Simulation summary

According to r2SCAN+rVV10, ZrCp(NMe2)3 adsorbed on a free monolayer of h-BN (coverage 0.74 per nm², intact) has a substrate deformation energy E_def,sub of 0.01 eV, an E_def(adsorbate) of 0.09 eV, an interaction term of the adsorption energy, with adsorbate and surface in their deformed geometries of -0.77 eV and a nonlocal vdW term of the adsorption energy of -0.54 eV.

At the r2SCAN with a full core hole level, an O atom (neighbours In at 2.08 Å (which has 4 O), Zn at 2.09 Å (5 O), In at 2.11 Å (5 O), In at 2.52 Å (6 O)) in amorphous In-Ga-Zn oxide (In:Ga:Zn = 10:1:1) (defect-free, quenched sample 3, 1 eV broadening, energy scale calibrated to ZnO's measured peak) (remark: such values missed their lab check; a learned potential made the glass) shows a rising-edge energy at 0.25 Mb in the O K-edge absorption spectrum of 531.18 eV, an O K-edge XAS intensity-weighted average energy (IWAE, 528–548 eV) of 538.22 eV, a photon energy of the 1st of 4 absorption maxima at the oxygen K edge of 533.2 eV, an O K-edge photoabsorption peak location (no. 2 of 4) of 534.7 eV, an O K-edge absorption peak energy (3rd of 4 peaks) of 536.5 eV and an oxygen K-edge absorption peak energy (4th of 4 peaks) of 543.5 eV.

According to ωB97M-V//PBE0-D3(BJ), the gas-phase reaction Ga(CF3)Cl2 → GaCl2 + CF3 (remark: not checked against measurements) has a DH_298 (bond dissociation enthalpy) of 280.3 kJ mol⁻¹, a ΔG_rxn at 298 K and 1 bar of 232 kJ mol⁻¹, a ΔG_rxn at 500 K and 1 bar of 198 kJ mol⁻¹ and a ΔG_rxn at 700 K and 1 bar of 165 kJ mol⁻¹.

At the PBEsol ΔSCF on r2SCAN geometries level, a Hf atom (bonded to 5 O at 2.09 to 2.20 Å and 1 B at 2.36 Å; bonded to the added B; 2.7 Å into the orthorhombic Hf0.5Zr0.5O2 from the electrode's outer plane that the polarization points towards) at interstitial B (1.6 Å into the orthorhombic Hf0.5Zr0.5O2 from the electrode's outer plane that the polarization points towards) in a stack of TiN(111)/orthorhombic Hf0.5Zr0.5O2/TiN(111) stack with 5.6 additional O atoms per nm² (remark: atoms' shifts narrowly missed their lab check; one small model of the interface; the oxide has a head-to-head domain wall; includes a wider rearrangement of the stack; atoms move off their sites; a final state screened by an electron from the metal, up to 1 eV under the poorly screened one; the oxide's binding energies are probably too high) shows a Hf 4f XPS binding energy difference (solid vs. Fermi level minus gas-phase HfF4 vs. vacuum level) of -9.10 eV.

According to ωB97M-V//ωB97X-D3(BJ), gaseous (CF3)2C=CH2 (name: hexafluoroisobutene) has a vertical ionization energy of 11.84 eV, an adiabatic ionisation energy of 11.32 eV and an EA_adiab of 0.42 eV.

According to r2SCAN+rVV10, a surface Ir atom (bonded to 9 Ir, and to Cl of the adsorbate; 0.1 Å above the adsorbate-free surface's top heavy atom; one of 2 alike) beside intact adsorbed MoOCl4 on bare Ir(111) surface (coverage 0.98 × 10¹⁴ cm⁻²) (remark: partly dissociated, with a bond stretched by over 18%; at best metastable, as a reacted form is lower) has a smallest bonded Ir–Ir distance of 2.68 Å, a longest Ir-Ir bond distance of 2.79 Å and a length of the Ir-Cl bond to the adsorbed species of 2.38 Å.

At the DFT-r2SCAN level, a nitrogen–silicon divacancy (V_{N}–V_{Si}) in beta-Si3N4 in P63/m (ground-state structure at each charge state q) (remark: not checked against measurements) shows a lowest principal elastic dipole moment at charge -3 and E_F = E_v (positive sign: defect expands the lattice) of -11.3 eV, an elastic dipole tensor, middle principal component, q = -3, E_F at VBM, positive if the defect expands the lattice of 0.8 eV and a highest principal component of the elastic dipole tensor, P_max (charge state -3, Fermi level at the valence band maximum, positive for expansion of the host) of 6.7 eV.

At the transition-state theory on PBEsol with r2SCAN+rVV10's prefactor level, a single Ru adatom on Ta(100) (remark: the same calculation in r2SCAN+rVV10 missed its lab check on barriers) shows a jump rate per path along the easiest diffusion direction at 25 °C of 9.9e-20 s⁻¹, a jump rate per path along the easiest diffusion direction at 100 °C of 2.1e-13 s⁻¹, a jump rate per path along the easiest diffusion direction at 250 °C of 3.5e-06 s⁻¹ and a jump rate per path along the easiest diffusion direction at 400 °C of 0.035 s⁻¹.

At the r2SCAN + T-matrix and Boltzmann transport level, N on the P site in cubic BP (charge q = 0, n_def = 1×10²⁰ cm⁻³) (remark: this method missed its lab check) shows a ⟨τ_ph-def⁻¹⟩ at 1.5 THz (IFC perturbation only) of 0.0028 ns⁻¹, a ⟨τ_ph-def⁻¹⟩ at 2 THz (IFC perturbation only) of 0.0092 ns⁻¹, a ⟨τ_ph-def⁻¹⟩ at 3 THz (IFC perturbation only) of 0.053 ns⁻¹, a ⟨τ_ph-def⁻¹⟩ at 4 THz (IFC perturbation only) of 0.20 ns⁻¹, a ⟨τ_ph-def⁻¹⟩ at 6 THz (IFC perturbation only) of 1.7 ns⁻¹ and a ⟨τ_ph-def⁻¹⟩ at 8 THz (IFC perturbation only) of 10 ns⁻¹.

At the DFT-r2SCAN level, a Zn atom (bonded to 4 O; 3.09 Å from the defect) at an O vacancy holding two H (charge 0; as two H on metals; the missing O was bonded to 3 Zn; nearest metals Zn at 1.6 Å, Zn at 2.1 Å, Zn at 2.3 Å, Zn at 3.1 Å and In at 3.7 Å) in a-InGaZnO4 model prepared by cooling at 270 K/ps (remark: not checked against measurements; a learned potential made the glass; with the core hole its sign may differ) shows an initial-state Zn 1s core-level binding energy shift relative to the Zn average in the defect-free film of 0.02 eV and an initial-state Zn 1s core-level binding energy shift relative to the same atom in the defect-free structure of 0.13 eV.

At the scalar-relativistic r2SCAN level, a free pair of neutral magnesium and osmium atoms (state: lowest found, energy reference: free atoms) (remark: not checked against measurements; lacks spin-orbit coupling, which matters here) shows a pair interaction energy at an interatomic distance of 0.9 Å of 167.9 eV, a pair interaction energy at an interatomic distance of 1 Å of 106.7 eV, a pair interaction energy at an interatomic distance of 1.1 Å of 67.90 eV, a pair interaction energy at an interatomic distance of 1.2 Å of 43.68 eV, a pair interaction energy at an interatomic distance of 1.3 Å of 28.70 eV and a pair interaction energy at an interatomic distance of 1.4 Å of 19.04 eV.

According to rev-vdW-DF2, the loss of one F atom from adsorbed CHC(O)CF2O to the Cu(111) surface, leaving CHC(O)CFO* and F* has a C-F bond length in the transition state (breaking bond) of 1.66 Å, a modulus of the imaginary harmonic frequency of the transition structure on a rigid slab of 106 1/cm, a net Bader charge on the adsorbate in the activated complex of -1.54 e and a ΔZPE‡ (forward) of -0.03 eV.